rev-vdW-DF2 gives Ir substituting for one Mo atom 4.0 Å beneath the stepped Mo(321) surface a vertical offset of Ir above the highest atoms of the clean substrate of -3.98 Å, an Ir offset from the lattice site of 0.04 Å, a distance between Ir and the closest Mo atom of 2.71 Å, a net charge on iridium (Bader partitioning) of -1.20 e and a maximum relaxation distance of any host atom of 0.07 Å. transition-state theory with Eckart tunneling on ωB97M-V//ωB97X-D3(BJ) gives the exchange reaction Ti(CH₃)Cl₃(g) + Al(C₂H₅)₃(g) → Ti(C₂H₅)Cl₃(g) + Al(C₂H₅)₂(CH₃)(g) (remark: not checked against measurements) a decadic logarithm of the reaction rate constant in cm³ per molecule per second at 100 °C in the high-pressure limit of -18.5, a decadic logarithm of the reaction rate constant in cm³ per molecule per second at 200 °C in the high-pressure limit of -18.0, a decadic logarithm of the reaction rate constant in cm³ per molecule per second at 300 °C in the high-pressure limit of -17.7 and a decadic logarithm of the reaction rate constant in cm³ per molecule per second at 400 °C in the high-pressure limit of -17.4.